formula & symmetry & functional & result \\
\hline
Ag$_2$S$_2$O$_7$ & C2/c, #15 & a learned potential, on a structure that the potential relaxed and DFT didn't & equilibrium volume V$_0$ from ML force field relaxation only (no DFT relaxation) 13.01 Å³ per atom; energy of formation ΔE$_f$ from a machine-learned interatomic potential at the geometry optimized with that potential rather than DFT -1.168 eV/atom; ΔE$_{MLIP}$ vs. competing phases (MLIP-relaxed, not DFT-relaxed) 8 meV/atom \\
(01$\bar{1}$1)-oriented CaMgMnP$_2$ surface & P3m1, #156 & r2SCAN & specific surface energy 0.68 J m⁻² \\
Sr$_2$TiSiO$_6$ & P2$_1$2$_1$2$_1$, #19 & r2SCAN & mean atomic volume 14.2 Å³ per atom \\
C$_{16}$H$_2$O$_6$N$_{16}$Se$_{18}$S$_2$ & P$\bar{1}$, #2 & r2SCAN+D4 & calculated E$_g$^dir 0.94 eV \\